| crystal | symmetry | system | method | formation energy [eV] |
|---|---|---|---|---|
| Ti₂N | P-3m1 | neutral native Ti interstitial, 27-atom supercell, N-rich conditions | MACE-MPA-0 (machine-learned potential) | 6.6 |
| AgAu₅ | P4/mmm | neutral missing Au atom (site 3 of 3), 24-atom supercell, Ag-rich conditions | PET-OMat-S (machine-learned potential) | 0.4 |
| La₅GeSi₂ | Fmmm | neutral missing Si atom, pure-element reservoirs, 32-atom supercell | MACE-MPA-0 (machine-learned potential) | 2.3 |
| La2AsSe | R-3m | neutral As vacancy, 28-atom cell, from the pure elements | r2SCAN | 4.5 |